Within r²SCAN+rVV10, a vacancy of O at the 180° domain wall on (010) in polar orthorhombic (Pca21) Hf0.5Zr0.5O2 (with the tetragonal pattern kept and the polar layers in register, cations ordered in planes that alternate along c, charge +2, defect at (0.25, 0.25, 0.25) of the non-polar parent's cell, 4-fold O site, one defect per 53 Å² of wall) (remark: not checked against measurements; the wall slides freely from some places; uncorrected for its images' field, which can attract the wall) is found to have a binding energy between defect and domain wall, E_b > 0 for attraction of 0.773 eV.